crystal	symmetry	theory	remark	self-trapping energy of the hole polaron [eV]
orthorhombic B4ON3F	Pnma	r2SCAN+rVV10	no self-trapped carrier was found	0.00